{"compound": "Ni5Co6", "space_group": "#12", "method": "HSE06", "magnetic moment [μ_B/atom]": 1.41}
{"compound": "ZrSe2Br2", "space_group": "#2", "system": "isolated sheet, 1 layer", "method": "r²SCAN", "IP [eV]": 6.12}
{"compound": "Pt3Te8", "space_group": "R-3", "system": "neutral H interstitial, 33-atom cell, Te-rich", "method": "GGA-PBEsol", "formation energy [eV]": 0.54}
{"compound": "NbMoNi14", "space_group": "#123", "system": "Ni-site Zn (site 2 of 5), 1 in 28", "method": "r²SCAN", "near-Fermi-level density of states (DOS, window half-width ≈ 0.4 eV) [states/eV per atom]": 0.899, "spin polarization near the Fermi level [%]": -43.78, "net spin magnetisation per cell [Bohr magnetons]": 5.83, "largest on-site spin moment [Bohr magnetons]": 0.841}
{"compound": "In5AlAs3PSb2", "space_group": "Pm", "method": "HSE06", "computed bandgap energy [eV]": 0.26}
{"compound": "Ni2Zr3Ge4", "space_group": "#12", "method": "GGA-PBEsol", "lowest optical phonon frequency at Γ (imaginary shown as negative) [cm-1]": 64.35}
{"compound": "Au2Ag3", "space_group": "#12", "system": "neutral vacant Ag site (site 2 of 2), 30-atom cell", "method": "HSEsol", "near-Fermi-level density of states (DOS, window half-width ≈ 0.4 eV) [states/eV per atom]": 0.216}
{"compound": "CaAuZn2Ge", "space_group": "#107", "system": "neutral vacant Zn site, 25-atom cell", "method": "HSE06", "near-Fermi-level density of states (DOS, window half-width ≈ 0.4 eV) [states/eV per atom]": 0.320}